r²SCAN+rVV10 run on Re cluster with 4 atoms on Cu(100), lowest-energy non-flat-lying structure (remark: the heaped form may be barely stable, or a saddle) finished: shortest Re-Re distance within the cluster = 2.29 Å, shortest distance to a surface Cu atom = 2.47 Å, net Bader charge on the cluster = 0.25 e, net Hirshfeld spin moment on the cluster = 1.9 μB, adhesion energy against the free cluster frozen in this shape (positive if bound) = 9.21 eV